When the bismuth scandium sulfide Bi<sub>3</sub>ScS<sub>6</sub> in R-3 is calculated with the study of doping limits (r2SCAN+rVV10, against HSE06's band edges), the E<sub>CBM</sub> − E<sub>pin</sub> for n-type doping is 0.41 eV, the p-type pinning level E<sub>pin</sub> − E<sub>VBM</sub> is 0.62 eV and the larger of the n-type and p-type doping limits is 0.62 eV.

When the sodium zirconium telluride Na<sub>2</sub>ZrTe<sub>3</sub> in C2/m is calculated with DD-r2SCANH with spin-orbit coupling, the minimum direct energy gap less the fundamental gap with the dielectric-dependent hybrid DD-r²SCANH is 0.34 eV.

We ran r²SCAN on olivine Mg<sub>2</sub>GeO<sub>4</sub> and found that its magnetic moment is 0.0 μB per atom.

When the (110) surface of strontium palladium germanide Sr<sub>2</sub>PdGe<sub>3</sub> in Fmmm is calculated with r²SCAN, the surface energy γ is 0.8 J m⁻².

We ran the study of doping limits (r2SCAN, against HSE06's band edges) on Cd3ZnS4 in P-43m and found that its E<sub>CBM</sub> − E<sub>pin</sub> for n-type doping is -0.71 eV, its p-type pinning level E<sub>pin</sub> − E<sub>VBM</sub> is 0.04 eV and its larger of the n-type and p-type doping limits is 0.04 eV.

We ran r2SCAN+rVV10 on BaCu<sub>2</sub>Ga intermetallic in R-3m and found that its V/N is 22 Å^3/atom.

We ran r2SCAN+rVV10 on the (101) surface of Sc<sub>2</sub>SbS in Pnma and found that its surface energy γ is 1.1 J m⁻².

When Sc6Cu5Ge in Immm is calculated with r²SCAN, the magnetic moment is 0.0 μB per atom.

When the cerium nickel boride Ce<sub>2</sub>Ni<sub>5</sub>B<sub>4</sub> in C2/m is calculated with r²SCAN, the ΔH<sub>f</sub> is -0.5 eV per atom.

We ran r²SCAN on the (010) surface of TiRh<sub>2</sub>Sn<sub>2</sub> intermetallic in Pmmn and found that its surface energy γ is 1.3 J m⁻².

When Ag<sub>2</sub>MgSiS<sub>4</sub> in Pc is calculated with HSE, the computed minimum direct band gap is 3.27 eV and the computed E<sub>gap</sub> with SO coupling is 3.14 eV.

When interstitial Li in SnGe2O6 in C2/c is calculated with the study of a defect (r2SCAN, against HSE06's band edges), the ΔH<sub>f</sub> of the defect at E<sub>F</sub> = E<sub>VBM</sub> + E<sub>g</sub>/2 in its most favorable growth limit is -1.83 eV and the energy to form the interstitial from its elemental reservoir at a mid-gap Fermi level is -4.13 eV.